[MS2] trigonal Ga3Se2S (P3m1), -1.5% biaxial strain in the (0001) plane: electron effective mass = 0.57 m_e
[HSE06+D3] triclinic C7H8O2Te (P-1): electron effective mass = 2.44 m_e
[GGA-PBEsol] orthorhombic silver dicyanamide (AgC2N3) (Pnma), at 2 GPa (remark: doubtful): electron effective mass = 0.65 m_e
[GGA-PBEsol] monoclinic HgLi2SiSTe3 (Cm) (remark: doubtful): electron effective mass = 0.19 m_e
[SCAN] M'-LuTaO4 (P2/c), +1.5% biaxial strain in the (010) plane: electron effective mass = 2.01 m_e
[r²SCAN] orthorhombic ReCs3O4 (Imm2) (remark: doubtful): electron effective mass = 1.80 m_e
[r²SCAN] monoclinic PbBa2O2S2 (P2_1/m), on the lattice of Ba2GeO2S2: electron effective mass = 0.41 m_e
[GGA-PBEsol] rhombohedral aluminum carbide, +3.38% shear strain between [0001] and [11-20]: electron effective mass = 0.36 m_e
[HSE06] tetragonal TcRb3O4 (I-42m), -2% uniaxial strain along [100]: electron effective mass = 1.44 m_e
[MS0] tetragonal zircon bismuth vanadate (I4_1/amd): electron effective mass = 1.33 m_e
[GGA-PBEsol] cubic TiZr3O8 (P-43m), at 5 GPa (remark: doubtful: two programs disagree under PBEsol): electron effective mass = 1.88 m_e
[r²SCAN+D3(BJ)] orthorhombic C13H6F3I2N (P2_12_12_1): electron effective mass = 4.49 m_e
[vdW-DF3-opt1] orthorhombic Cs3AsO2S2 (Imm2): electron effective mass = 0.41 m_e
[GGA-PBEsol] monoclinic Na2BaGeSSe3 (Cm), +2% biaxial strain in the (001) plane: electron effective mass = 0.47 m_e
[vdW-DF-C09] rhombohedral Ge4TeF6 (R3): electron effective mass = 0.68 m_e
[GGA-PBEsol] tetragonal TiCs2Cl4IBr (I4mm) (remark: doubtful): electron effective mass = 2.24 m_e
[r²SCAN] orthorhombic SnWO4 (Pnna), +3.6% shear strain between [010] and [001]: electron effective mass = 2.64 m_e
[HSE06+D3] HP1-SiS2 (P21/c): electron effective mass = 0.64 m_e
[r²SCAN] tetragonal RbBrF (I4/mmm): electron effective mass = 1.25 m_e
[LDA] γ-nitrogen, at 2 GPa: electron effective mass = 1.03 m_e
[r²SCAN+rVV10] MgCd3SSe3 (P3m1), -4.5% biaxial strain in the (0001) plane, other dimensions held: electron effective mass = 0.15 m_e
[GFN1-xTB (tight binding)] orthorhombic GaB3N4 (Imm2), at 4 GPa: electron effective mass = 0.59 m_e
[LDA] tetragonal CdRbCl2Br (P4/mmm), +2% uniaxial strain along [001]: electron effective mass = 0.19 m_e
[r²SCAN+D4] C4H8N10O8 (P-1) (remark: doubtful): electron effective mass = 4.43 m_e